First-principles data

tetragonal BaAgAu<sub>2</sub>Si (P4/mmm) by r²SCAN -> volume-normalized absorption cross section of a small nanosphere in water (400–700 nm) 23 μm²/μm³, volume-normalized absorption cross section of a small nanosphere in water (700–1350 nm) 9.0 μm²/μm³